{"compound": "anatase TiO₂ co-doped with 2 La on Ti and 2 Cl on O sites per 8 formula units", "system": "space group P1̄, lowest-energy configuration sampled, fully relaxed at zero pressure, a ≤ b in the parent anatase frame, single domain, strain held fixed, 0 K", "method": "DFT-PBEsol", "remark": "the same calculation in r2SCAN+rVV10 missed its lab check; the anatase cell is probably only metastable; the anatase cell is partly reconstructed", "directionally averaged static relative permittivity ε_r": 17.8, "static dielectric tensor component ε_aa": 21.6, "static dielectric constant along b": 15.1, "static permittivity ε_c": 16.6}
{"compound": "polar orthorhombic (Pca21) Hf0.5Zr0.5O2 with Sc on 12.5% of the cation sites and compensating vacancies on 3.12% of the O sites", "system": "(001) film at -2% biaxial strain, one quasi-random Hf14Zr14Sc4O62 cell", "method": "DFT-PBEsol", "remark": "not checked against measurements; the polar phase is strongly distorted", "orientationally averaged static dielectric constant, clamped cell": 28.9, "static relative permittivity ε_r along the film normal at constant strain": 39.4, "mean electronic dielectric constant": 5.25, "static k value along the long a-axis at fixed strain": 21.6, "static relative permittivity ε_r along the b axis at constant strain": 25.7, "static dielectric tensor component ε_33 at fixed strain, with 3 along the polar axis c": 39.4}
{"compound": "polar o-HfO₂ with 6.25% of the cations replaced by Ce", "system": "(111) film, in-plane biaxial strain +3%, a single quasi-random Hf₃₀Ce₂O₆₄ configuration", "method": "r2SCAN+rVV10", "remark": "not checked against measurements", "orientationally averaged static dielectric constant, clamped cell": 26.9, "static relative permittivity ε_r along the film normal at constant strain": 24.5, "mean electronic dielectric constant": 4.85, "static k value along the long a-axis at fixed strain": 21.5, "static relative permittivity ε_r along the b axis at constant strain": 29.2, "static dielectric tensor component ε_33 at fixed strain, with 3 along the polar axis c": 29.9}
{"compound": "polar orthorhombic (Pca21) Hf₀.₅Zr₀.₅O₂ with Ca on 3.12% of the cation sites and compensating vacancies on 1.56% of the O sites", "system": "(111) film, in-plane biaxial strain 0%, a single quasi-random Zr₁₆Hf₁₅CaO₆₃ configuration", "method": "DFT (LDA)", "remark": "not checked against measurements", "orientationally averaged static dielectric constant, clamped cell": 23.0, "static relative permittivity ε_r along the film normal at constant strain": 23.3, "mean electronic dielectric constant": 5.26, "static k value along the long a-axis at fixed strain": 20.1, "static relative permittivity ε_r along the b axis at constant strain": 24.6, "static dielectric tensor component ε_33 at fixed strain, with 3 along the polar axis c": 24.3}
{"compound": "polar orthorhombic (Pca21) ZrO2 with Gd on 6.25% of the cation sites and compensating vacancies on 1.56% of the O sites", "system": "(111) film at -1% biaxial strain, one quasi-random Zr30Gd2O63 cell", "method": "r2SCAN+rVV10", "remark": "not checked against measurements", "orientationally averaged static dielectric constant, clamped cell": 26.7, "static relative permittivity ε_r along the film normal at constant strain": 25.8, "mean electronic dielectric constant": 4.98, "static k value along the long a-axis at fixed strain": 20.8, "static relative permittivity ε_r along the b axis at constant strain": 26.5, "static dielectric tensor component ε_33 at fixed strain, with 3 along the polar axis c": 32.8}
{"compound": "tetragonal (P42/nmc) HfO₂:Er with Er at a cation-site fraction of 6.25% and compensating V_O at an O-site fraction of 1.56%", "system": "coherent with the (111) plane of the polar phase at 0% biaxial strain, in its own most stable orientation, one SQS supercell (Hf₃₀Er₂O₆₃)", "method": "DFT-PBEsol", "remark": "the same calculation in r2SCAN+rVV10 missed its lab check; the tetragonal cell is distorted, and is tetragonal only on average", "orientationally averaged static dielectric constant, clamped cell": 34.6, "out-of-plane static dielectric constant (constant strain, fourfold axis ~55° from the surface normal)": 31.1, "smallest principal value of ε_r^S (static)": 22.0, "middle principal static relative permittivity at fixed strain": 34.7, "largest eigenvalue of the static dielectric tensor at fixed strain": 47.2}
{"compound": "Hf₀.₅Zr₀.₅O₂, tetragonal, S.G. P42/nmc", "system": "coherent with the (101) plane of the polar phase at +1% biaxial strain, in its own most stable orientation, one SQS supercell (Hf₁₆Zr₁₆O₆₄)", "method": "DFT-r2SCAN", "remark": "the same calculation in r2SCAN+rVV10 missed its lab check", "orientationally averaged static dielectric constant, clamped cell": 77.1, "out-of-plane static dielectric constant (constant strain, fourfold axis ~45° from the surface normal)": 62.1, "smallest principal value of ε_r^S (static)": 17.4, "middle principal static relative permittivity at fixed strain": 97.8, "largest eigenvalue of the static dielectric tensor at fixed strain": 116.2}
{"compound": "polar orthorhombic (Pca21) ZrO₂ with Ba on 3.12% of the cation sites and compensating vacancies on 1.56% of the O sites", "system": "(111) film, in-plane biaxial strain -1%, a single quasi-random Zr₃₁BaO₆₃ configuration", "method": "r2SCAN+rVV10", "remark": "not checked against measurements", "orientationally averaged static dielectric constant, clamped cell": 24.6, "static relative permittivity ε_r along the film normal at constant strain": 25.4, "mean electronic dielectric constant": 5.04, "static k value along the long a-axis at fixed strain": 21.3, "static relative permittivity ε_r along the b axis at constant strain": 25.2, "static dielectric tensor component ε_33 at fixed strain, with 3 along the polar axis c": 27.2}
{"compound": "perovskite-type SrTiO₃ with 2 N and 1 vacancy, both on the O sublattice, per 8 formula units", "system": "stress-free P1 cell, most stable ordering found, pseudocubic frame with a ≤ b ≤ c, single-domain state at 0 K, strain held fixed", "method": "DFT (LDA)", "remark": "the same calculation in r2SCAN+rVV10 missed its lab check; functionals disagree on whether it's polar; the cell is polar, so this may be a frozen ferroelectric's response; omits the quantum motion that keeps real SrTiO3 non-polar", "directionally averaged static relative permittivity ε_r": 151, "static dielectric tensor component ε_aa": 123, "static dielectric constant along b": 193, "static permittivity ε_c": 136}
{"compound": "cation–anion co-doped tetragonal ZrO₂ (P42/nmc) with Nb on 3.12% of cation sites and N on 1.56% of anion sites", "system": "unstressed, disorder represented by a single Zr₃₁NbO₆₃N quasirandom cell", "method": "DFT-HSE06", "remark": "the same calculation in r2SCAN+rVV10 missed its lab check", "orientationally averaged static dielectric constant, clamped cell": 52.9, "smallest principal value of ε_r^S (static)": 18.6, "middle principal static relative permittivity at fixed strain": 67.5, "largest eigenvalue of the static dielectric tensor at fixed strain": 72.5}
{"compound": "polar orthorhombic (Pca21) Hf0.25Zr0.75O2 with Gd on 12.5% of the cation sites and compensating vacancies on 3.12% of the O sites", "system": "stress-free, one quasi-random Zr21Hf7Gd4O62 cell", "method": "DFT-HSE06", "remark": "the polar phase is strongly distorted; a more distorted form of the stress-free polar phase is lower; linear only in small fields", "orientationally averaged static dielectric constant, clamped cell": 29.2, "static k value along the long a-axis at fixed strain": 21.6, "static relative permittivity ε_r along the b axis at constant strain": 31.6, "static dielectric tensor component ε_33 at fixed strain, with 3 along the polar axis c": 34.5}
{"compound": "tetragonal HfO₂ in P42/nmc with Si on 6.25% of cation sites, dopants filling adjacent cation planes in sequence, normal to b of the polar phase", "system": "supercell of Hf₃₀Si₂O₆₄, σ_ij = 0 for all components", "method": "DFT-r2SCAN", "remark": "the same calculation in r2SCAN+rVV10 missed its lab check; the tetragonal cell is distorted, and is tetragonal only on average; functionals disagree widely; the atoms moved further after the cell was relaxed, which leaves some stress", "orientationally averaged static dielectric constant, clamped cell": 38.4, "smallest principal value of ε_r^S (static)": 18.8, "middle principal static relative permittivity at fixed strain": 44.1, "largest eigenvalue of the static dielectric tensor at fixed strain": 52.3}
{"compound": "polar orthorhombic (Pca21) HfO₂ with Pr on 12.5% of the cation sites and compensating vacancies on 3.12% of the O sites", "system": "unstressed, disorder represented by a single Hf₂₈Pr₄O₆₂ quasirandom cell", "method": "DFT-r2SCAN", "remark": "the polar phase is strongly distorted", "orientationally averaged static dielectric constant, clamped cell": 25.1, "static k value along the long a-axis at fixed strain": 21.0, "static relative permittivity ε_r along the b axis at constant strain": 26.7, "static dielectric tensor component ε_33 at fixed strain, with 3 along the polar axis c": 27.5}
{"compound": "HfO₂:Y,Sc (P21/c monoclinic), Y on 6.25% and Sc on 6.25% of cation sites, compensating vacancies on 3.12% of O sites", "system": "unstressed, disorder represented by a single Hf₂₈Y₂Sc₂O₆₂ quasirandom cell", "method": "r2SCAN+rVV10", "orientationally averaged static dielectric constant, clamped cell": 16.9, "smallest principal value of ε_r^S (static)": 14.6, "middle principal static relative permittivity at fixed strain": 17.3, "largest eigenvalue of the static dielectric tensor at fixed strain": 18.8}
{"compound": "perovskite BaTiO3 with 6 Ca for Ba in 8 formula units", "system": "one quasi-random cell, stress-free, space group P42mc, pseudocubic axes a ≤ b ≤ c, single domain at 0 K and fixed strain", "method": "DFT-PBEsol", "remark": "the same calculation in r2SCAN+rVV10 missed its lab check; the perovskite cell's tilts and polarity may come from its cation order; the cell is polar, so this may be a frozen ferroelectric's response", "directionally averaged static relative permittivity ε_r": 175, "static dielectric tensor component ε_aa": 244, "static dielectric constant along b": 244, "static permittivity ε_c": 37.1}
{"compound": "polar o-HfO₂ with 12.5% of the cations replaced by Ti", "system": "unstressed, disorder represented by a single Hf₂₈Ti₄O₆₄ quasirandom cell", "method": "r2SCAN+rVV10", "orientationally averaged static dielectric constant, clamped cell": 25.2, "static k value along the long a-axis at fixed strain": 21.9, "static relative permittivity ε_r along the b axis at constant strain": 27.5, "static dielectric tensor component ε_33 at fixed strain, with 3 along the polar axis c": 26.3}